FeTi2VO7 (space group Cc) by r²SCAN+U -> density ρ 4.34 g cm⁻³, signed distance to the hull of all other phases (positive above) 169 meV per atom
LaTaF8 (space group Cccm) by DFT-r2SCAN -> density ρ 4.33 g cm⁻³, signed distance to the hull of all other phases (positive above) 45 meV per atom, E_coh 5.73 eV/atom
YGa (space group Cmcm) by DFT-r2SCAN -> density ρ 5.51 g cm⁻³, signed distance to the hull of all other phases (positive above) -34 meV per atom, E_coh 4.24 eV/atom, density of states at the Fermi level 0.53 per eV per atom
IrSeBr (space group F-43m) by r²SCAN+D4 -> density ρ 7.98 g cm⁻³, signed distance to the hull of all other phases (positive above) 49 meV per atom
copper dibromide (space group C2/m) by r²SCAN+D4 -> density ρ 4.85 g cm⁻³, signed distance to the hull of all other phases (positive above) -88 meV per atom; vs experimental value: density = 4.71 g/cm³ (293 K)
LaY3 (space group Pm-3m) by DFT-r2SCAN -> density ρ 4.89 g cm⁻³, signed distance to the hull of all other phases (positive above) 75 meV per atom, E_coh 4.00 eV/atom, density of states at the Fermi level 1.37 per eV per atom
CrWMoO6 (space group P312) by DFT-r2SCAN -> density ρ 7.53 g cm⁻³, signed distance to the hull of all other phases (positive above) 77 meV per atom, E_coh 5.98 eV/atom
Co2O(PO4) (space group I41/amd) by DFT-PBE -> density ρ 4.34 g cm⁻³, signed distance to the hull of all other phases (positive above) 38 meV per atom, E_coh 5.07 eV/atom, density of states at the Fermi level 0.35 per eV per atom
Bi2TiO5 (space group I4mm) by r²SCAN+rVV10 -> density ρ 6.76 g cm⁻³, signed distance to the hull of all other phases (positive above) 173 meV per atom, E_coh 5.01 eV/atom
silicon ditelluride (space group C222) by r²SCAN+rVV10 -> density ρ 4.56 g cm⁻³, signed distance to the hull of all other phases (positive above) 27 meV per atom, E_coh 3.33 eV/atom; vs experimental value: SiTe2 (phase not stated): density = 4.39 g/cm³
distrontium silicate (space group Fd-3m) by DFT-r2SCAN -> density ρ 4.54 g cm⁻³, E_coh 5.72 eV/atom; vs experimental value: Sr2SiO4 (phase not stated): density = 4.5 g/cm³
Ca3Co7Ni2B6 (space group Cmmm) by DFT-r2SCAN -> density ρ 6.16 g cm⁻³, signed distance to the hull of all other phases (positive above) 46 meV per atom
Li3AsF6 (space group Fmm2) by DFT-r2SCAN -> density ρ 3.07 g cm⁻³, signed distance to the hull of all other phases (positive above) 42 meV per atom
NaGdO2 (space group I41/amd) by DFT-r2SCAN -> density ρ 6.22 g cm⁻³, signed distance to the hull of all other phases (positive above) -117 meV per atom, E_coh 5.65 eV/atom
CsV3Sn3Sb2 (space group P3m1) by DFT-PBEsol -> density ρ 6.11 g cm⁻³, density of states at the Fermi level 0.31 per eV per atom
ZnSn2Cl6 (space group P21/c) by r²SCAN+rVV10 -> density ρ 3.91 g cm⁻³, signed distance to the hull of all other phases (positive above) 21 meV per atom, E_coh 3.10 eV/atom
B2 lithium auride by DFT-r2SCAN -> density ρ 11.44 g cm⁻³, signed distance to the hull of all other phases (positive above) -32 meV per atom, E_coh 3.03 eV/atom, density of states at the Fermi level 0.22 per eV per atom
scheelite lutetium vanadate by r²SCAN+rVV10 -> density ρ 7.17 g cm⁻³, signed distance to the hull of all other phases (positive above) -200 meV per atom, E_coh 6.77 eV/atom; vs experimental value: LuVO4 (zircon type, I41/amd): density = 6.23 g/cm³
Fe3CuN (space group Pm-3m) by DFT-PBE -> density ρ 7.51 g cm⁻³, signed distance to the hull of all other phases (positive above) 35 meV per atom, E_coh 4.73 eV/atom, density of states at the Fermi level 1.11 per eV per atom
DyTl (space group P4/mmm) by DFT-PBE -> density ρ 11.19 g cm⁻³, signed distance to the hull of all other phases (positive above) -20 meV per atom, density of states at the Fermi level 0.77 per eV per atom
CoRh2Ir2 (space group I4/mmm) by DFT-r2SCAN -> density ρ 16.12 g cm⁻³, signed distance to the hull of all other phases (positive above) 47 meV per atom, E_coh 5.95 eV/atom, density of states at the Fermi level 1.14 per eV per atom
Co8H (space group Cmmm) by DFT-r2SCAN -> density ρ 8.81 g cm⁻³, E_coh 4.42 eV/atom, density of states at the Fermi level 0.621 per eV per atom
TlMgPS4 (space group C2/m) by r²SCAN+rVV10 -> density ρ 3.86 g cm⁻³, signed distance to the hull of all other phases (positive above) 39 meV per atom, E_coh 3.61 eV/atom
LuTiSi (space group P4/nmm) by DFT-r2SCAN -> density ρ 7.14 g cm⁻³, signed distance to the hull of all other phases (positive above) -31 meV per atom, E_coh 5.29 eV/atom, density of states at the Fermi level 0.44 per eV per atom